compound; case; theory; IAO-derived charge of the niobium center [e]; IAO partial charge of the leaving oxygen atom [e]
the second transition state in the aqueous cleavage of the Nb-O bond of NbO(OH)2-ONbO(OH)2 (a cluster model of Nb2O5) by H3PO4; "3 further explicit waters, etchant at 1 mol/L, a path on which the metal first binds the new group; at this point: Nb-O breaks"; ωB97M-V/SMD//B3LYP-D4; 1.87; -0.68